Simulation summary

Task: estimate the HSE06+BSE result for a two-dimensional crystal of rhombohedral TeSe₂ (space group R-3m, rhombohedral) (2 layers).
Answer: binding energy Eb of the lowest-energy direct exciton 0.212 eV and first bright exciton energy EX 1.098 eV